Computed values

Q: What does rev-vdW-DF2 give for N on S's site in free-standing monolayer SnS (puckered) (remark: such values missed their lab check)?
A: The (0/+) charge transition level above the VBM is 0.01 eV, the donor ionization energy (0/+) is 1.49 eV, the (+1/0) charge transition level relative to the vacuum level is -4.78 eV, the acceptor ionization energy (−/0) is 0.39 eV, the (−/0) charge transition level below the CBM is 1.11 eV and the (0/-1) charge transition level relative to the vacuum level is -4.40 eV.

Task: estimate the hybrid DFT (HSE06) result for a copper-on-hafnium substitution (CuHf) in monoclinic hafnia (net spin 2 μB at charge -1 and 1 μB at charge -2, in a metastable form at charge -1).
Answer: (2−/−) charge transition level above the VBM 1.29 eV and (2−/−) charge transition level below the CBM 4.43 eV

Task: estimate the DD-r²SCAN result for interstitial Ir in alpha-quartz SiO2 in P3221 (in its lowest form at each charge) (remark: not checked against measurements).
Answer: (0/+) charge transition level above the VBM 6.25 eV, rate of change with pressure of E_T − E_V for the (+1/0) level 40 meV/GPa and pressure coefficient of E_C − ε(+1/0) 89 meV/GPa

Q: What does hybrid DFT (HSE06) give for a beryllium vacancy (VBe) in wurtzite beryllia in P63mc, #186 (in its lowest form at each charge) (remark: not checked against measurements)?
A: The acceptor ionization energy (−/0) is 1.80 eV, the rate of change with pressure of E_T − E_V for the (0/-1) level is 5 meV/GPa and the pressure coefficient of E_C − ε(0/-1) is 45 meV/GPa.

Q: What does hybrid DFT (HSE06) give for N_O in amorphous In-Ga-Zn-O (In:Ga:Zn = 5:1:3) (at an O site originally bonded to Ga at 1.92 Å, Zn at 2.14 Å, In at 2.26 Å, In at 2.28 Å) (remark: a learned potential made the glass; not checked against measurements, and a related check on crystals missed; one site in one model)?
A: The (−/+) charge transition level above the VBM is 1.49 eV.

Task: estimate the DD-r²SCAN result for an oxygen-on-nitrogen substitution (ON) in beta-silicon nitride (on the N site with 3 Si neighbours at a mean 1.74 Å, net spin 1 μB at charge -2 and 0 μB at charge -3, in a metastable form at charge -3) (remark: it has rearranged away from the named sites; one charge is never the lowest (negative U)).
Answer: (3−/2−) charge transition level above the VBM 5.69 eV and (3−/2−) charge transition level below the CBM 1.26 eV

Q: What does r²SCAN+rVV10 give for In-for-W substitution in a freestanding 2H-phase WSe2 monolayer (remark: such values missed their lab check)?
A: The (2−/−) charge transition level above the VBM is 1.88 eV, the (2−/−) charge transition level below the CBM is -0.17 eV and the (-1/-2) charge transition level relative to the vacuum level is -3.47 eV.

Task: estimate the r²SCAN with HSE06 band edges result for a carbon-on-oxygen substitution (CO) in trigonal yttrium oxyfluoride (remark: an unsure finite-size correction; the host's gap may be too narrow).
Answer: (4+/6+) charge transition level above the VBM 1.97 eV, (4+/6+) charge transition level below the CBM 4.67 eV, (2+/4+) charge transition level above the VBM 2.65 eV and (2+/4+) charge transition level below the CBM 3.99 eV